Computed values

A Ga atom (neighbours O at 1.85, 1.87 and 1.89 Å; nearest metal Zn at 2.87 Å; 1.76 Å from the defect) with the most spin in its sphere at an O vacancy with one H 2.5 Å away (charge 0; as H on metal; the missing O was bonded to 1 In, 1 Ga and 2 Zn; the metals nearest to the vacant site are Ga at 1.8 Å, Zn at 2.1 Å, In at 2.4 Å, Zn at 2.5 Å and Ga at 3.3 Å) in amorphous mixed oxide of indium, gallium and zinc in the atomic proportions 1:1:4 was studied in DFT (r2SCAN) (remark: a learned potential made the glass; this form is never the stable one in HSE06), where its l = 0 component of the spin population in the atom's PAW augmentation sphere equals 0.090 electrons, its on-site p spin magnetisation within the PAW radius equals 0.105 electrons and its atomic d spin population ρ_d within the PAW radius equals 0.008 electrons.

the aqueous cleavage of the Si-Si bond of SiH3-SiH3 (a cluster model of silicon) by water (no explicit water beyond the model, etchant concentration 1 mol·L⁻¹, direct mechanism, no adduct formed) was studied in r²SCAN-D4/SMD//B3LYP-D4 (remark: this method missed its lab check), where its G_rel(TS) referenced to separated reactants, Si-O bond making, Si-Si bond breaking plus H transfer, 25 °C equals 173.5 kJ/mol and its G(product complex) − G(separated reactants) at 25 °C equals -50.8 kJ/mol.